Simulation summary

Formula; Symmetry; Functional; Result
Sr2Pd5Cu5; Pmmm; DFT (r2SCAN); mean atomic volume 17.0 A^3/atom
Zr6Nb2O17; No. 5; r2SCAN + SOC; "valence-band spin splitting 0.00 meV; conduction-band spin splitting 13 meV"